{"formula": "NaZnP (100)", "sg": "P4/nmm, No. 129", "case": "slab thickness = 6.0 Å", "xc": "PBE+D3(BJ)", "VBM depth below vacuum [eV]": 3.8}
{"formula": "Al2TeSe", "sg": "P3m1, No. 156", "case": "Sb dopant on a Te site (SbTe) (site 1 of 2), 1 in every 8 substituted", "xc": "r2SCAN+D3(BJ)", "a [angstrom]": 3.916, "lattice constant c [angstrom]": 16.61, "mean dopant-site bond length (CN = 3) [angstrom]": 2.629, "volume change per atom [%]": -1.307}
{"formula": "rutile vanadium(IV) oxide", "xc": "RPBE", "remark": "doubtful: it includes the strain energy of another functional's geometry", "enthalpy of formation [eV/atom]": -2.2, "experiment": "formation enthalpy = -713 kJ/mol, or -2.46 eV/atom (tetragonal)"}
{"formula": "B3N2P", "sg": "P3m1", "case": "neutral B vacancy (next to 4 N), 24-atom cell", "xc": "r²SCAN", "average outward displacement of the defect's nearest neighbors [angstrom]": 0.198, "largest atomic shift in the host crystal [angstrom]": 0.203}
{"formula": "Ge2N2O (010)", "sg": "Cmc21, No. 36", "case": "slab thickness = 11.6 Å", "xc": "MACE-MPA-0+D3(BJ) (machine-learned potential)", "surface formation energy [J m⁻²]": 1.7}
{"formula": "Heusler NbRu2Al (110)", "case": "slab thickness = 4.4 Å", "xc": "GGA-PBEsol", "density of electronic states g(E) within roughly 0.2 eV on either side of the Fermi level [states/eV per atom]": 0.846}
{"formula": "InGa5N6 (10-10)", "sg": "P31m, No. 157", "case": "slab thickness = 14.6 Å", "xc": "HSE06@PBE", "EA [eV]": 4.1}
{"formula": "Ti3VO8", "sg": "Cm", "xc": "GGA-PBEsol", "a [angstrom]": 12.08, "unit cell dimension b [angstrom]": 3.718, "lattice constant c [angstrom]": 6.501, "density [g cm⁻³]": 3.838, "mean nearest-neighbor separation [angstrom]": 1.837, "lattice angle β of the conventional cell [deg]": 107.0}
{"formula": "Ti2HfCN2", "sg": "P-3m1, No. 164", "xc": "MACE-MPA-0 (machine-learned potential)", "atomic volume [A^3/atom]": 11}
{"formula": "Cd2Zn2SiGeS8", "sg": "C2/m, No. 12", "case": "Sb dopant on a Ge site (SbGe), 1 in every 4 substituted", "xc": "GGA-PBE", "substitution energy E_sub [eV]": 0.2}
{"formula": "NiAg3 (111)", "sg": "Pm-3m, No. 221", "case": "slab thickness = 11.3 Å", "xc": "GGA-PBEsol", "surface formation energy [J m⁻²]": 1.2}
{"formula": "In", "sg": "Im-3m", "xc": "r²SCAN", "density of electronic states g(E) within roughly 0.4 eV on either side of the Fermi level [states/eV per atom]": 0.437}
{"formula": "Al3As2Sb", "sg": "P3m1, No. 156", "case": "neutral Al on the Sb site (AlSb), 24-atom simulation cell, with respect to the elemental phases", "xc": "GGA-PBEsol", "remark": "doubtful", "defect formation enthalpy ΔH_f [eV]": 1.9}
{"formula": "GeSiN2O", "sg": "Cm, No. 8", "xc": "GGA-PBEsol", "computed energy band gap [eV]": 3.6}
{"formula": "Ti3AgS3", "sg": "P63/mmc", "case": "(0001) surface, 6.7 Å film", "xc": "DFT-LDA", "surface formation energy [J m⁻²]": 1.1}
{"formula": "AuCuIn8 (010)", "sg": "C222, No. 21", "case": "slab thickness = 6.0 Å", "xc": "GGA-PBE", "computed energy band gap [eV]": 0.0}
{"formula": "Li2Mg", "sg": "Cmcm, No. 63", "case": "neutral Mg vacancy (VMg), 36-atom simulation cell, Li-rich chemical potentials", "xc": "r²SCAN", "defect formation enthalpy ΔH_f [eV]": 0.6}
{"formula": "metallic silver (Ag)", "sg": "Fm-3m, No. 225", "case": "(001)-oriented surface, slab thickness = 12.4 Å", "xc": "RPBE+D3", "density of electronic states g(E) within roughly 0.2 eV on either side of the Fermi level [states/eV per atom]": 0.271}
{"formula": "LuS", "case": "(001) film, about 11 Å thick, with Y for the outermost Lu", "xc": "r²SCAN", "work function [eV]": 2.5}
{"formula": "Sc2AlN3", "case": "slab cut parallel to the (001) plane, thickness ≈ 13 Å, In substituted for the outermost Sc", "xc": "GGA-PBE", "EA [eV]": 2.9}
{"formula": "WRuO4", "sg": "P-421m, No. 113", "case": "neutral O vacancy (VO) (next to 1 Ru and 2 W), 24-atom simulation cell, with respect to the elemental phases", "xc": "GGA-PBEsol", "defect formation enthalpy ΔH_f [eV]": 4.7}
{"formula": "BaSrHgAs2 (11-20)", "sg": "P3m1, No. 156", "case": "slab thickness = 4.6 Å", "xc": "GGA-PBE", "remark": "doubtful: it includes the strain energy of another functional's geometry", "surface formation energy [J m⁻²]": 0.4}
{"formula": "ZrHfSi2", "sg": "P21/m, No. 11", "case": "Ga dopant on a Si site (GaSi) (next to 3 Hf, 2 Si and 4 Zr), 1 in every 16 substituted", "xc": "r²SCAN", "remark": "doubtful: it includes the strain energy of another functional's geometry", "substitution energy E_sub [eV]": 0.4}
{"formula": "InB2N3", "case": "neutral N vacancy (VN) in a sheet, 24 atoms per supercell", "xc": "GGA-PBE", "remark": "doubtful", "VBM depth below vacuum [eV]": 4.0}